A (100)-oriented surface of monoclinic SrPt2InSb in P21/m (9.4 Å film) was studied in PET-MAD-S 1.6 (machine-learned potential), where its surface energy σ equals 0.76 J/m^2.
Within HSEsol, a (110)-oriented surface of tetragonal Hf2Nb2Zn in I4/mmm (4.7 Å film) (remark: doubtful: it includes the strain energy of another functional's geometry) is found to have a surface energy σ of 2.13 J/m^2.
Within HSE06, a (100)-oriented surface of tetragonal LaZr2Ir2 in I4/mmm (6.8 Å film) (remark: doubtful: it includes the strain energy of another functional's geometry) is found to have a surface energy σ of 1.68 J/m^2.
A (10-10)-oriented surface of hexagonal KSrSb in P63/mmc (10.0 Å film) was studied in rev-vdW-DF2 (remark: doubtful: it includes the strain energy of another functional's geometry), where its surface energy σ equals 0.91 J/m^2.
Within PBEsol, a (10-10)-oriented surface of rhombohedral YZrN2 in R-3m (9.5 Å film) is found to have a surface energy σ of 2.81 J/m^2.
Within PBEsol, the (11-20) surface of IrNi2Sb6 in P-31m (13.3 Å film) is found to have a surface energy σ of 1.18 J/m^2.
Within LDA, the (100) surface of VRuNiGa in I-4m2 (5.7 Å film) (remark: doubtful: it includes the strain energy of another functional's geometry) is found to have a surface energy σ of 2.78 J/m^2.
Within HSEsol, the (010) surface of ZrTiSi4 in P-1 (15.1 Å film) (remark: doubtful: it includes the strain energy of another functional's geometry) is found to have a surface energy σ of 1.94 J/m^2.
Within WC, the (001) surface of In2PSb in P21/m (10.8 Å film) (remark: doubtful: it includes the strain energy of another functional's geometry) is found to have a surface energy σ of 0.30 J/m^2.
Within LDA, a (10-10)-oriented surface of hexagonal YNi2Ge in P63/mmc (3.5 Å film) (remark: doubtful: it includes the strain energy of another functional's geometry) is found to have a surface energy σ of 2.19 J/m^2.
Within HISS, a (001)-oriented surface of monoclinic CaPtGe in P21/c (7.0 Å film) (remark: doubtful: it includes the strain energy of another functional's geometry) is found to have a surface energy σ of 1.41 J/m^2.
The (100) surface of Au5Ag4 in I4/mmm (4.3 Å film) was studied in PET-OMat-S (machine-learned potential), where its surface energy σ equals 0.96 J/m^2.
The (100) surface of MnPtCu2 in I4/mmm (5.5 Å film) was studied in r2SCAN+rVV10 (remark: doubtful: it includes the strain energy of another functional's geometry), where its surface energy σ equals 2.15 J/m^2.
Within WC, the (11-20) surface of CaCu2S2 in P-3m1 (15.4 Å film) (remark: doubtful: it includes the strain energy of another functional's geometry) is found to have a surface energy σ of 0.65 J/m^2.
Within HSE06, a (100)-oriented surface of orthorhombic AcBr2I in Cmcm (9.6 Å film) is found to have a surface energy σ of 0.26 J/m^2.
Within LAK, a (110)-oriented surface of cubic CsK2Sb (12.1 Å film) (remark: doubtful: it includes the strain energy of another functional's geometry) is found to have a surface energy σ of 0.30 J/m^2.